Ge3SeTe2 in Pmmn, no. 59, +2.4% [100] uniaxial strain, lateral dimensions fixed / BEEF-vdW / theoretical bandgap 0.6 eV
CuFe2Ru9 in P4/mmm, no. 123, (001) biaxial strain, ε∥ = +1.5%, ε⊥ = 0 / DFT-PBEsol / theoretical bandgap 0.0 eV
β-SnS in Cmcm, -2% biaxial strain in the (010) plane / DFT-HSE06 / theoretical bandgap 0.3 eV; vs experiment: unstrained SnS (Pnma): band gap = 1.08 eV (300 K, optical absorption)
AuBTi in P-3m1, no. 164 / PBEsol+DMFT / theoretical bandgap 0.0 eV
In4AlP2Sb3 in Imm2 / B1WC / theoretical bandgap 0.6 eV
HfO4Pb2 in I4/mmm, no. 139, under 15 GPa / DFT-r2SCAN / theoretical bandgap 2.1 eV
rubidium hexafluorobromate(V) in R-3m, no. 166 / DFT-HSE06 / theoretical bandgap 5.0 eV
Ru3Rh2Co7 in P3m1 / BEEF-vdW / theoretical bandgap 0.0 eV
Co2CrGe in Fm-3m, no. 225 / PBEsol+SOC / theoretical bandgap 0.0 eV
LuNbO4 in P2/c / B3LYP / theoretical bandgap 5.3 eV
MgPbSSe in R3m, no. 160, [0001] axis strained uniaxially by -1.2% / GLLB-SC / theoretical bandgap 1.6 eV
Ga2Se2Te in I41md, +1% biaxial strain in the (100) plane / DFT-HSE06 / theoretical bandgap 2.6 eV
La4O3 in I4/mmm, +1% biaxial strain in the (001) plane / HSEsol / theoretical bandgap 0.0 eV
CoMn2Pd3Pt2 in Amm2, no. 38, same cell size and shape as Mn2CoPt2Ni3 / DFT-PBEsol / theoretical bandgap 0.0 eV
bismuth scandium oxide in R3m, no. 160 / B3LYP / theoretical bandgap 2.6 eV
Mg4SrY3 in P4/mmm, no. 123, same cell size and shape as SrCa3Mg4 / DFT-HSE06 / theoretical bandgap 0.0 eV